HSE run on AlAu3O6 (C2/m), +1% uniaxial strain along [010], other dimensions held finished: calculated electronic band gap = 2.28 eV
GGA-PBEsol run on K2SnBr6 (I4/m) finished: strong-absorption onset (α = 10 μm⁻¹) = 2.429 eV, R at 589 nm = 16.50 %, refractive index at 589 nm = 2.333, Im(ñ) at 589 nm = 0.260, refractive index at 193 nm = 2.153, Im(ñ) at 193 nm = 1.214
GGA-PBEsol run on NbV₄Co (F4̄3m, #216) finished: incompressibility = 181 GPa
GGA-PBEsol run on Rh₂HgGa (P4₂/mmc, #131) (remark: doubtful) finished: density of electronic states g(E) within roughly 0.4 eV on either side of the Fermi level = 0.482 states/eV per atom
r²SCAN run on V₂GaO₆ (C2/m, #12) finished: density = 4.692 g/cm3, mean NN distance = 1.783 Å, unit-cell parameter a = 9.319 Å, lattice parameter b = 3.490 Å, c-axis lattice parameter = 6.400 Å, β (conventional cell) = 114.5 °
r²SCAN run on Co4Ga (I4/m), -3.6% biaxial strain in the (001) plane (remark: doubtful) finished: cell volume per atom = 11.0 Å³/atom
mBEEF run on Co7Ag (Fmm2) finished: magnetic moment = 1.56 μB per atom
GGA-PBEsol run on Ba₃SrMg₂Si₄O₁₄ (Cm, #8), +1% axial strain in the [010] direction finished: E_strain = 0.517 meV/atom, σ (uniaxial, tension positive) = 1.222 GPa
rigid-ion Morse (force field) run on ZrTi3O8 (Pm), +2.4% uniaxial strain along [010], other dimensions held finished: E_strain = 7.234 meV/atom, σ (uniaxial, tension positive) = 7.832 GPa
MACE-MPA-0 (machine-learned potential) run on PdFe5B2 (Immm) finished: cell volume per atom = 10.8 Å³/atom
r²SCAN run on Sb₇O₅F₁₁ (C2, #5), at 7.5 gigapascals finished: reciprocal of the direction-averaged inverse hole effective mass = 4.936 m_0
r2SCAN-L run on Pd₂Pt₂Ni₃ (Cmmm, #65) finished: magnetic moment = 0.46 μB per atom